When a freestanding sheet of NbZrTe4 (space group C2/m, no. 12) (2 layers) is calculated with HSEsol, the E_vac − EF is 4.8 eV.

We ran hybrid DFT (HSE06) on a (010) slab of PdHfSb (space group Pnma, no. 62) (4.4 Å film) and found that its E_vac − EF is 4.2 eV.

When a slab model of the (001) surface of Al2NiSc (about 13 Å thick, with Zn for the outermost Al) is calculated with HISS, the E_vac − EF is 4.1 eV.

When the (11-20) surface of TiWN2 (space group P3m1) (6.1 Å film) is calculated with optB88-vdW, the E_vac − EF is 3.9 eV.

We ran DFT (r2SCAN) on a (10-10) slab of Sc3AsS2 (space group P-3m1, no. 164) (9.6 Å film) and found that its E_vac − EF is 3.6 eV.

When a (110) slab of HfS (space group I41md, no. 109) (3.6 Å film) is calculated with hybrid DFT (HSE06) (remark: doubtful), the E_vac − EF is 2.9 eV.

We ran DFT (PBEsol) on a (100) slab of Ti3Nb2C5 (space group C2/m, no. 12) (17.8 Å film) and found that its E_vac − EF is 3.9 eV.

When a (110) slab of Sc4Y (space group I4/mmm, no. 139) (4.7 Å film) is calculated with DFT (PBEsol), the E_vac − EF is 2.9 eV.

When a (101) slab of Ga2MoNb2 (space group P4/mbm, no. 127) (9.3 Å film) is calculated with DFT (PBEsol), the E_vac − EF is 4.1 eV.

When a (10-10) slab of HfN (space group P63/mmc, no. 194) (10.8 Å film) is calculated with DFT (PBEsol), the E_vac − EF is 3.8 eV. Measurements on HfN (Fm-3m) find a work function of 3.7 eV.

We ran DFT (PBEsol) on a (100) slab of Zn2Ag2Ba (space group I4/mmm, no. 139) (9.4 Å film) and found that its E_vac − EF is 3.3 eV.

When the (10-10) surface of Sc3As2S (space group P-3m1) (16.3 Å film) is calculated with DFT (r2SCAN), the E_vac − EF is 3.9 eV.

When a (101) slab of La4Ba (space group I4/mmm, no. 139) (7.3 Å film) is calculated with hybrid DFT (HSE06), the E_vac − EF is 2.6 eV.

We ran optB88-vdW on the (110) surface of TaRh4Al5 (space group P4/mmm) (8.3 Å film) and found that its E_vac − EF is 4.9 eV.

When the (100) surface of BaMgPt2Al (space group I-4m2) (8.6 Å film) is calculated with hybrid DFT (HSE06), the E_vac − EF is 3.3 eV.

When a freestanding sheet of SnZrS2Se2 (under -0.5% of biaxial strain in its plane) is calculated with DFT (PBEsol) (remark: doubtful), the E_vac − EF is 6.0 eV.

When a (11-20) slab of SnSi3C (space group R3m, no. 160) (5.5 Å film) is calculated with r2SCAN+SOC, the E_vac − EF is 4.6 eV.

We ran DFT (PBEsol) on a (100) slab of Ni3PtFe3 (space group I4mm, no. 107) (3.8 Å film) (remark: doubtful: the cell's symmetry or starting geometry may have kept it from a lower structure) and found that its E_vac − EF is 4.5 eV.

When the (110) surface of TiAuCuIn (space group F-43m) (4.5 Å film) is calculated with hybrid DFT (HSE06), the E_vac − EF is 4.1 eV.

When a (110) slab of Ga4Ir5Ru (space group P4/mmm, no. 123) (8.0 Å film) is calculated with hybrid DFT (HSE06), the E_vac − EF is 4.9 eV.

When a (010) slab of NiMgSi (space group Pnma, no. 62) (9.9 Å film) is calculated with r2SCAN+rVV10, the E_vac − EF is 4.5 eV.

We ran DFT (PBEsol) on a (11-20) slab of AuNiBa6 (space group P-31c, no. 163) (7.7 Å film) and found that its E_vac − EF is 2.3 eV.

We ran HSE12s on the (001) surface of Y3AlSe2 (space group Immm) (19.0 Å film) (remark: doubtful) and found that its E_vac − EF is 2.7 eV.

We ran hybrid DFT (HSE06) on a (100) slab of Hf2CN (space group P4/nmm, no. 129) (4.8 Å film) and found that its E_vac − EF is 3.3 eV.